Calculated properties

Mg3Sr [P6_3/mmc], (0001) plane strained biaxially by +0.75% by DFT (PBEsol) (remark: doubtful) => total energy per atom referenced to zero strain 0.356 meV atom⁻¹
ordered WS1.75Se0.25 [P3m1], -3% [11-20] uniaxial strain, lateral dimensions fixed by r2SCAN meta-GGA (remark: doubtful) => me* 0.53 m₀
VBaS3 [P6_3/mmc], lattice parameters set to BaZrS3 values by r2SCAN meta-GGA => mean density of states in a window of roughly ±0.2 eV centred on EF 0.411 states/eV per atom, spin polarization ratio near the Fermi energy 93.60 %, maximum local spin moment 1.218 μB
PbNa2ClF6 [Fm-3m] by DFT (PBEsol) => mean density of states in a window of roughly ±0.2 eV centred on EF 0.770 states/eV per atom